DFT results

rhombohedral ZnCd4Se5(11-20) surface in R3m, 6.3 Å film; GGA-PBEsol; ionisation energy 5.64 eV
monoclinic NiLi2O3(010) surface in C2/m, 12.6 Å film; HSE (remark: doubtful: differences from other cells or methods may come from unequal k-meshes, smearings or other settings); electron affinity χ 5.26 eV
trigonal PtSn3S6Se2 in P3m1, Sb(Se) defect (next to 3 Pt), 1 in 6; DFT-LDA (remark: doubtful); M_tot per cell 0.000 μB; largest single-site spin moment (m_max) 0.000 μB
hexagonal PbCuY(10-10) surface in P6_3mc, 15.8 Å film; HSE03; average DOS within approximately ±0.2 eV of the Fermi level 0.306 states/eV per atom
tetragonal ZnRh5W4 in P4/mmm; PET-MAD-S 1.6 (machine-learned potential); modulus of rigidity (Hill average) 109.2 GPa; polycrystalline Young's modulus (Hill) 285.6 GPa; C11 485.0 GPa; C12 91.81 GPa; C13 186.4 GPa; C33 337.4 GPa
Ga4Ir2Sc3, (001) thin film, about 14 Å thick (on the ordered crystal's own axes); r²SCAN; E_vac − E_F 4.20 eV
trigonal NbTa5C6 in P-3m1, neutral Ta(Nb) defect, 48-atom cell, from the pure elements; HSE (remark: doubtful: it includes the strain energy of another functional's geometry); formation enthalpy -0.10 eV
tetragonal Mn4UP2(001) surface in P4_2/mnm, 3.6 Å film; DFT-LDA (remark: doubtful); E_vac − E_F 4.55 eV
cubic Ni7Zr4Ge6 in Im-3m; mBEEF; average DOS within approximately ±0.4 eV of the Fermi level 0.751 states/eV per atom
orthorhombic TaGaO4(110) surface in Pnc2, 8.5 Å film; HISS; ionisation energy 10.21 eV
orthorhombic VNiNa2F7 in Imma, neutral Vac(F) defect (next to 1 V), 44-atom cell; r²SCAN (remark: not the ground state); maximum displacement of a host atom from its unrelaxed position 0.397 Å
hexagonal InZr5 in P-62m, Pb(In) defect, 1 in 6; GGA-PBEsol; substitution energy 0.26 eV